Task: estimate the rev-vdW-DF2 result for AuLi₄NI₂ (space group No. 71).
Answer: electron effective mass 0.25 m0

Q: What does DFT-r2SCAN give for Al₃RhTi₂ (space group No. 156)?
A: The formation energy is -0.34 eV per atom.

Q: What does HSE06+D3(BJ) give for AsSe₃S₂F (space group No. 1)?
A: The directional harmonic mean hole mass ⟨1/mh*⟩⁻¹ is 0.608 m0, the arithmetic mean of the Voigt and Reuss shear moduli is 8.65 GPa, the Young's modulus (Voigt–Reuss–Hill average) is 21.93 GPa, the highest zone-center phonon frequency of the computed cell is 569.5 cm^-1 and the νH is 0.267.

Q: What does DFT-r2SCAN give for ThAgLiTl₂O₄ (space group No. 8)?
A: The directional harmonic mean hole mass ⟨1/mh*⟩⁻¹ is 0.773 m0.